First-principles data

potassium zirconium tungsten oxide K₂ZrWO₆ [P4/mmm], applied [110]–[001] shear of +1.5% by PET-OMat-S (machine-learned potential) -> strain-induced change in total energy 0.709 meV atom⁻¹, stress in shear 1.111 GPa
CdZnP₂S₆ [C2], under biaxial strain of +1% in the (001) plane by PBE+D3(BJ) -> strain-induced change in total energy 1.545 meV atom⁻¹, mean in-plane stress (negative in compression) 1.348 GPa
diopside (calcium magnesium metasilicate) [C2/c], under biaxial strain of +2% in the (001) plane by rigid-ion Morse (force field) -> strain-induced change in total energy 5.073 meV atom⁻¹, mean in-plane stress (negative in compression) 3.391 GPa
Sc3Al2N5 [R-3m], -4.5% biaxial strain in the (0001) plane by DFT (PBE) -> strain-induced change in total energy 75.14 meV atom⁻¹, mean in-plane stress (negative in compression) -28.13 GPa
SnGe4 [I-4m2], +2.25% shear strain between [100] and [001] by SevenNet-l3i5 (machine-learned potential) -> strain-induced change in total energy 0.843 meV atom⁻¹, stress in shear 0.464 GPa
HfTiN2 [Pmmn], +1.5% biaxial strain in the (001) plane by PET-OMat-S (machine-learned potential) -> strain-induced change in total energy 7.528 meV atom⁻¹, mean in-plane stress (negative in compression) 7.320 GPa
beta-silicon carbide, under biaxial strain of -1% in the (111) plane by GFN1-xTB (tight binding) -> strain-induced change in total energy 3.519 meV atom⁻¹, mean in-plane stress (negative in compression) -5.090 GPa
SnGeSb4Se8 [Cm], -1.5% biaxial strain in the (010) plane by DFT (PBEsol) -> strain-induced change in total energy 3.952 meV atom⁻¹, mean in-plane stress (negative in compression) -1.491 GPa
SnSi3C4 [Amm2], +3% uniaxial strain along [001] by GFN1-xTB (tight binding) -> strain-induced change in total energy 6.948 meV atom⁻¹, axial stress under uniaxial loading (tensile positive) 6.474 GPa
molybdenum tungsten oxide MoWO₆ [Amm2], biaxially strained by +1.6% in the (001) plane, cell otherwise fixed by PET-OMat-S (machine-learned potential) -> strain-induced change in total energy 8.698 meV atom⁻¹, mean in-plane stress (negative in compression) 5.884 GPa
SnSi₂Ge₃ [Imm2], -2% uniaxial deformation along [010] by SevenNet-l3i5 (machine-learned potential) -> strain-induced change in total energy 2.457 meV atom⁻¹, axial stress under uniaxial loading (tensile positive) -1.639 GPa
L10 NiFe, under biaxial strain of +2% in the (001) plane by SevenNet-l3i5 (machine-learned potential) -> strain-induced change in total energy 4.892 meV atom⁻¹, mean in-plane stress (negative in compression) 3.186 GPa
hafnium disulfide, 2D sheet, uniaxial strain of +0.75% in the sheet plane, transverse to the shortest primitive vector by MACE-MPA-0 (machine-learned potential) -> strain-induced change in total energy 0.519 meV atom⁻¹, σ2D (uniaxial, tensile positive) 0.575 N/m
CeTe [Fm-3m], -1.5% biaxial strain in the (001) plane by CHGNet 0.3.0 (machine-learned potential) -> strain-induced change in total energy 6.243 meV atom⁻¹, mean in-plane stress (negative in compression) -2.336 GPa
strontium hafnium titanium oxide Sr₂HfTiO₆ [P4/mmm], -0.5% uniaxial deformation along [100] by DFT (PBEsol) -> strain-induced change in total energy 0.288 meV atom⁻¹, axial stress under uniaxial loading (tensile positive) -1.309 GPa
CaH₂O₂, 2D sheet, ε_biax = -1.5% in plane by PET-OMat-S (machine-learned potential) -> strain-induced change in total energy 2.053 meV atom⁻¹, mean normal membrane stress (tension positive) -0.981 N/m